DFT results

crystal; case; theory; remark; log10 of the forward rate constant in s⁻¹ (200 °C); log10 of the forward rate constant in s⁻¹ (300 °C); log10 of the forward rate constant in s⁻¹ (400 °C)
reaction Ru(MeCp)2* → Ru(MeCp)* + (MeCp)* on Ru(0001) precovered with 7.5 NH per nm²; 1.59 nm² surface supercell; harmonic transition-state theory on RPBE//rev-vdW-DF2; "the layer has a lower arrangement that the search missed; DFT didn't follow the whole path; may be too fast, as any rise to the separated fragments isn't counted; the reactant is unbound in this method, so this means little"; -17.8; -12.4; -8.6